{"compound": "Mg₂NbPd₃", "space_group": "P4/mmm", "system": "(110)-oriented surface, 10.3 Å thick film", "method": "LDA", "remark": "doubtful: it includes the strain energy of another functional's geometry", "surface energy γ [J/m^2]": 1.7}
{"compound": "AuAg₂S₂", "space_group": "I4/mmm", "method": "r2SCAN", "density of electronic states g(E) within roughly 0.2 eV on either side of the Fermi level [states/eV per atom]": 0.204}
{"compound": "Y₈Zn₂In", "space_group": "C2/m", "system": "(010)-oriented surface, 7.7 Å thick film", "method": "PET-MAD-S 1.6 (machine-learned potential)", "surface energy γ [J/m^2]": 1.0}
{"compound": "LaScAgGa", "space_group": "F4̄3m", "system": "neutral silver vacancy (VAg), supercell size: 32 atoms", "method": "r²SCAN+SOC", "density of electronic states g(E) within roughly 0.4 eV on either side of the Fermi level [states/eV per atom]": 0.803}